When SnSi5C6 [P3m1] is calculated with HSE06@PBE, the calculated E<sub>g</sub>^dir is 3.369 eV.

When TiVO4 [C2/c] is calculated with revPBE (remark: doubtful: it includes the strain energy of another functional's geometry), the total energy with respect to the Pmn21-ordered phase is 2.869 meV/atom.

When PbGeMoO<sub>6</sub> [P312] is calculated with PET-MAD-S 1.6 (machine-learned potential), the compression modulus is 104 GPa.

We ran r2SCAN on PtRu<sub>2</sub> [C2/m] and found that its d<sub>min</sub>(Pt–first shell) is 2.665 Å and its maximum distance from Pt to its first-shell neighbors is 2.814 Å.

We ran PBEsol on Al<sub>2</sub>Mo<sub>3</sub>Nb<sub>3</sub> [R32] (under biaxial strain of -2% in the (0001) plane) and found that its density of electronic states g(E) within roughly 0.2 eV on either side of the Fermi level is 0.950 states/eV per atom, its E<sub>strain</sub> is 13.76 meV/atom and its average in-plane stress (tensile positive) is -6.844 GPa.

We ran PBE on CoFeAs<sub>2</sub> [Pmn2<sub>1</sub>] (under biaxial strain of +1.2% in the (001) plane) and found that its calculated electronic band gap is 0.00 eV.

When SnGe<sub>2</sub>SiO<sub>8</sub> [Cmm2] is calculated with PET-MAD-S 1.6 (machine-learned potential), the compression modulus is 243 GPa.

We ran PBE on wurtzite GaSb (-1% uniaxial strain parallel to [0001]) and found that its average lateral strain is 0.206 %.